{"compound": "B2NP", "space_group": "Cm", "system": "neutral P vacancy (site 2 of 3), 36-atom cell, from the pure elements", "method": "PET-OMat-S (machine-learned potential)", "E_form [eV]": 2.5}
{"compound": "LuYSe2F2", "space_group": "R-3m", "system": "neutral F vacancy, 24-atom cell, from the pure elements", "method": "optB88-vdW", "remark": "doubtful: it includes the strain energy of another functional's geometry", "E_form [eV]": 5.9}